According to r²SCAN ΔSCF on HSE06 geometries, a Si atom (bonded to 1 F at 1.60 Å and 3 C at 1.83 to 1.86 Å; bonded to the added F; 0.9 Å into the 4H-SiC from the interface) at a Si dangling bond (backed by three C) with added F (charge 0; 0.2 Å into the 4H-SiC from the interface) in a stack of SiO$_{2}$/4H-SiC(11$\bar{2}$0) stack (remark: atoms' shifts narrowly missed their lab check; one small model of the interface; the frozen core made Si's shifts 12% too large in test molecules) has a Si 2p CLS vs. the mean BE inside defect-free 4H-SiC of 0.75 eV.
At the HSE06 ΔSCF level, a Si atom (bonded to 1 H at 1.47 Å and 3 Si at 2.38 to 2.43 Å; 0.8 Å into the Si from the interface) in a stack of model 4 of the SiO$_{2}$/Si(001) interface (remark: atoms' shifts narrowly missed their lab check; one small model of the interface; the frozen core made Si's shifts 12% too large in test molecules) shows a Si 2p CLS vs. mean BE inside the Si of 0.24 eV.
According to r²SCAN ΔSCF, a substitutional tantalum dopant (Ta$_\text{Si}$) in silicon (Si) (charge +1, atom: Si with 3 Si at 2.42 Å and 1 Ta at 2.73 Å, 2.7 Å from the defect) (remark: such values missed their lab check; one k-point can split like atoms by about 0.3 eV; the frozen core may make Si's shifts 10 to 20% too large) has a Si 2p binding energy shift with respect to the pristine bulk of 0.24 eV, an initial-state contribution to the Si 2p core-level shift relative to the perfect crystal of 0.35 eV and a final-state term of the Si 2p CLS (referenced to the defect-free bulk) of -0.11 eV.
At the r²SCAN ΔSCF on HSE06 geometries level, a Si atom (bonded to 4 N at 1.71 to 1.84 Å; 3.1 Å from the defect's centre; 6.9 Å into the amorphous Si3N4 from the interface) at an N vacancy (charge -2; spin moment 1 μB; 4.6 Å into the amorphous Si3N4 from the interface) in a stack of Si$_{3}$N$_{4}$ with an overlayer of SiO$_{2}$ (remark: atoms' shifts narrowly missed their lab check; one small model of the interface; the mean of any spin-split line; atoms move off their sites; the frozen core made Si's shifts 12% too large in test molecules) shows a ΔE$_{B}$(Si 2p) relative to the same atom in the defect-free system of -1.31 eV.
According to PBEsol ΔSCF on r²SCAN geometries, N on C's site in 4H-SiC (P63mc) (4H polytype, charge +1, on the C site with 4 Si at 1.88 to 1.90 Å, atom: Si with 3 C at 1.86 to 1.87 Å and 1 N at 1.91 Å, 1.9 Å from the defect) (remark: such values missed their lab check; the frozen core may make Si's shifts 10 to 20% too large) has a Si 2p XPS chemical shift vs. the equivalent site in the defect-free crystal of 1.04 eV and a Si 2p core-level shift with respect to the site-averaged pristine bulk value of 1.02 eV.
According to PBEsol ΔSCF on HSE06 geometries, a Si atom (bonded to 3 Si at 2.35 to 2.42 Å; 0.0 Å from the defect's centre; 0.4 Å into the Si from the Si/SiO2 interface at the channel's lower face) at a Si dangling bond (backed by three Si) (charge -1; 0.4 Å into the Si from the Si/SiO2 interface at the channel's lower face) in a stack of lanthanum-doped HfO$_{2}$/SiO$_{2}$ on (001) silicon (remark: atoms' shifts narrowly missed their lab check; one small model of the interface; the frozen core made Si's shifts 12% too large in test molecules) has a ΔE$_{B}$(Si 2p) referenced to the mean E$_{B}$ inside the Si without the defect of -1.31 eV, a ΔE$_{init}$(Si 2p) relative to the mean binding energy inside the defect-free Si of -1.19 eV and a screening contribution to the Si 2p binding-energy shift with respect to the average inside the silicon without the defect of -0.12 eV.
At the HSE06 ΔSCF level, a Si atom (bonded to 1 O at 1.61 Å, 1 N at 2.02 Å and 2 Si at 2.39 to 2.54 Å; 3.9 Å from the defect's centre; 0.5 Å into the amorphous Si4O5N2 from the interface) at a Si vacancy (charge 0; 1.8 Å into the Si from the interface) in a stack of Si$_{4}$O$_{5}$N$_{2}$ on (001)-oriented Si (remark: atoms' shifts narrowly missed their lab check; one small model of the interface; atoms move off their sites; the frozen core made Si's shifts 12% too large in test molecules; includes this model's interface dipole) shows a ΔE$_{B}$(Si 2p) referenced to the mean E$_{B}$ inside the Si without the defect of 2.57 eV.
According to r²SCAN ΔSCF on HSE06 geometries, a Si atom (bonded to 3 O at 1.63 to 1.65 Å and 1 Si at 2.47 Å; 1.4 Å from the defect's centre; 5.9 Å into the amorphous SiO2 from the interface) at an O vacancy (charge 0; 5.6 Å into the amorphous SiO2 from the interface) in a stack of SiO$_{2}$/Si$_{0.75}$Ge$_{0.25}$(001) strained to Si (remark: atoms' shifts narrowly missed their lab check; one small model of the interface; the alloy is an ordered stand-in; the frozen core made Si's shifts 12% too large in test molecules; includes this model's interface dipole) has an E$_{B}$(Si 2p) − ⟨E$_{B}$⟩(Si 2p inside defect-free Si$_{0.75}$Ge$_{0.25}$) of 3.64 eV.